According to r2SCAN+rVV10, TiCl2F2 in I4/mmm has a magnetic moment per atom of 0.00 μB/atom.
According to our DFT code (PBE), Os/Ru(0001), 85 °C, 100 Pa (remark: counted from water less hydrogen) has a ΔE(O*) of -0.12 eV.
At the hybrid DFT (HSE06) level, K2SiAs2 in Ibam shows a calculated energy band gap of 1.71 eV.
According to DFT (r2SCAN), ZrSBr in F-43m has a density of 4.37 g/cc and a crystal binding energy relative to isolated atoms of 5.01 eV/atom.
At the r2SCAN+rVV10 level, GdOCl in R-3m shows a magnetic moment per atom of 0.00 μB/atom.
According to r2SCAN+U, BaBiCoO4 in P21/c has a V/N of 15.9 Å^3/atom.
At the PET-MAD, on structures that it relaxed and DFT didn't level, the (11-1) surface of La2Rh2Ga in C2/c (remark: on (11−1), with the saddle 0.31 eV below the gas) shows an energy barrier for dissociating gaseous N2 on the surface from a machine learning force field (MLFF), with structures optimised by the same model of 0.00 eV.
According to r2SCAN+rVV10, InCl(010) in Cmcm has a surface energy per unit area of 0.13 J/m2.
At the DFT (r2SCAN) level, La3Mg4Ge4(121) in Immm shows a surface energy per unit area of 0.75 J/m2.
At the DFT (r2SCAN) level, the (0001) surface of Mg4Ga3B6 in R-3m shows a surface energy per unit area of 0.80 J/m2.
At the DFT code (r2SCAN) level, niobium-doped WSe2 containing 30 mol% WS2, with a dopant concentration of 10^20.62 cm⁻³, grown at 820 °C and anion share 0.7 (remark: an upper limit) shows a base-10 logarithm of the compensating charge per cubic centimeter of 12.
At the hybrid DFT (HSE06) level, SmAlO3 in Pnma (remark: 4f levels left out) shows a calculated energy band gap of 6.19 eV.
According to PET-OMat, by classical dynamics, LaBiUO6 in P3m1 (element: O, temperature: 1200, vacancies: 2) (remark: the mean slope of a curved Arrhenius plot) has an activation energy for O diffusion with 2% O vacancies from MD with a universal potential of 0.43 eV.
According to r2SCAN+rVV10, HgZnO2 in P42/mmc has a magnetic moment per atom of 0.00 μB/atom.
According to DFT (r2SCAN), SrYNi4 in F-43m has a calculated energy band gap of 0.00 eV.
At the r2SCAN+rVV10 level, NaCaBiCl6 in P312 shows an electron DOS mass of 1.81 mₑ, a minimum directional electron effective mass of 0.97 mₑ, a maximum directional electron effective mass of 1.40 mₑ, a vertical energy gap from the conduction band edge to the next band up of 0.18 eV, a valence-band DOS effective mass of 1.08 mₑ and a m_h* along the lightest direction of 1.01 mₑ.
At the DFT code (r2SCAN) level, SnS with 10% SnSe, doped with 10^17.8 cm⁻³ Na, grown at 400 °C with anion share 0.85 shows a log₁₀ of the free-hole density n_h in cm⁻³ of 19.67 and a dopant chemical potential relative to saturation of -0.483 eV.
According to r2SCAN+rVV10, CaBeGe(001) in P4/nmm has a surface energy per unit area of 0.57 J/m2.
At the DFT (PBE) level, BaAuBi(100) in F-43m shows a workfunction of 3.32 eV.
According to r2SCAN+rVV10, Mg2I3(21-30) in P-31m has a surface energy per unit area of 0.07 J/m2.
According to HSE06, with the vacuum from r2SCAN+rVV10, AlSiAsSe(0001) in P-3m1 has a HSE06-calculated ionization energy (IE) of 4.49 eV and a hybrid-functional (HSE06) electron affinity at the most stable facet of 3.70 eV.
According to DFT (r2SCAN), RaPaN2(10-17) in R-3m has a workfunction of 2.24 eV.
According to VASP (PBE), Sb dissolved in Cu at 392°C under −1.5 GPa (remark: positive pressure is hydrostatic tension) has an exchange barrier E_ex of 0.447 eV, a solute-induced relaxation volume of 12.3 Å3, an attempt frequency of 3.14 THz and a log10 of the solute diffusion coefficient in cm²/s of -13.26.
At the HSE06 multiphonon and radiative capture coefficients in Shockley-Read-Hall statistics level, a 8 nm layer of Al5Ga17In14N36:Ba shows a decimal logarithm of the non-radiative Shockley–Read–Hall lifetime of -8.24 s.
According to HSE06+D3, CuAu-ordered CuAlSe2 has a magnetic moment per atom of 0.00 μB/atom.
According to HSE with exchange set by host (25% Si, 33% Ge), indium-doped Si–5% Ge alloy grown at 700 °C with a dopant concentration of 10^16.1 cm⁻³ has a log₁₀ of the free-hole density n_h in cm⁻³ of 16.01 and an acceptor ionisation energy of 0.126 eV.
According to r2SCAN with broken-symmetry determinants, the diamond NV⁻ colour centre with strain components of (+1.5, +1.5, 0)% at a ¹³C concentration of 2.4% has a triplet-to-singlet excitation energy of 0.28 eV.
At the DFT (r2SCAN) level, ThPt3Ge in P4mm shows a magnetic moment per atom of 0.00 μB/atom.
According to r2SCAN+rVV10, Fe2PdS6 in P21/c has a calculated energy band gap of 0.00 eV.
At the RPBE against the same mixture level, LuCCl in C2/m (compare: mixture) shows a RPBE energy relative to the mixture of competing phases of 101 meV per atom.
According to r2SCAN+rVV10, PbCuI3 in P63mc has a V/N of 35.6 Å^3/atom.
At the G0W0@r2SCAN level, BaSnI4 in C2/m shows a calculated G₀W₀ gap of 3.57 eV.